Simulation summary

Formula & Symmetry & Theory & Remark & Alloy formation enthalpy from the R3m parent compounds ZnIn$_2$S$_4$ and ZnIn$_2$Se$_4$ [meV per atom] \\
\hline
Zn$_2$In$_4$Se$_7$S & Pm & rev-vdW-DF2 & - & 2.267 \\
Zn$_2$In$_4$Se$_5$S$_3$ & Pm & r2SCANh & doubtful: it includes the strain energy of another functional's geometry & 3.226 \\